GeSb₂Se₂Te₂ [R3m, #160] by HSEsol => computed band gap Eg 0.67 eV
Hg₃SSeTe [P3m1, #156], (112̄0) surface plane, 4.5 Å thin film by GGA-PBE => mean nearest-neighbour distance 2.600 Å, film thickness t from the outermost nuclear positions 3.103 Å, minimum interatomic distance 2.501 Å
CrSn₂ [P6₄22, #181], (0001) surface plane, 5.0 Å thin film by GGA-PBEsol => density of states N(E) averaged over approximately EF ± 0.2 eV 0.608 states/eV per atom, spin polarization ratio near the Fermi energy -0.87 %, largest atomic spin magnetic moment 3.520 μ_B
TiHfCN [R3m, #160] by GGA-PBEsol => average volume per atom 10.8 Å³/atom
4H-tin disulfide [P6₃mc, #186], atomically thin sheet, 3-layer slab by DFT-LDA => energy of cleavage 0.17 J m⁻²
CdPSe₃ [R3̄, #148] by optB88-vdW => C44 10.67 GPa, isotropic Poisson ratio (VRH) 0.286
aluminum by GGA-PBE => density of states N(E) averaged over approximately EF ± 0.2 eV 0.388 states/eV per atom, Fermi velocity averaged over the Fermi surface 15.00 10⁵ m/s
MgZnBr₄ [C2/m, #12] by PBE+D3(BJ) => lattice constant a 12.71 Å, b-axis length 3.777 Å, cell length c 6.545 Å, theoretical density 4.392 g/cm^3, mean nearest-neighbour distance 2.639 Å, interaxial angle β in the conventional cell 99.81 degrees
Y₃AlO₆ [Cm, #8], (010) surface plane, 6.9 Å thin film by GGA-PBEsol => ionization energy 4.86 eV
PdNiSi2 [Pmn21] by PET-OMat-S (machine-learned potential) => average volume per atom 13.6 Å³/atom
PbFCl-type zirconium oxysulfide, (100) surface plane, 9.0 Å thin film by HSE06@PBE => computed band gap Eg 2.68 eV
BaSnS₂ [P2₁/c, #14], (010) surface plane, 6.0 Å thin film by r2SCAN meta-GGA => ionization energy 4.11 eV
α-quartz beryllium fluoride, (0001) surface plane, 8.7 Å thin film by HSE06@PBE => computed band gap Eg 9.44 eV
Ta₂WMoC₄ [C2, #5], point defect S_C (next to 2 Mo, 3 Ta and 1 W), on 1 of 12 sublattice sites by GGA-PBE (remark: doubtful: it includes the strain energy of another functional's geometry) => ΔE_sub -0.93 eV
α-cristobalite germanium dioxide, (001) surface plane, 18.0 Å thin film by WC (remark: doubtful: it includes the strain energy of another functional's geometry) => surface energy per unit area 1.58 J m⁻²
aluminum nitride, point defect Alᵢ⁰, cell size N_atoms = 36 by r²SCAN+D3(BJ) => largest atomic spin magnetic moment 0.047 μ_B